r2SCAN+rVV10 predicts that polar orthorhombic (Pca21) Hf0.5Zr0.5O2 with Y on 6.25% of the cation sites, Ce on 3.12% of the cation sites and compensating vacancies on 1.56% of the O sites (stress-free, one quasi-random Zr15Hf14Y2CeO63 cell) has an effective coordination number of cerium of 6.4, an average bond distance of Ce to its bonded neighbors of 2.269 Å, an effective coordination number of oxygen of 3.4 and an average bond distance of O to its bonded neighbors of 2.145 Å.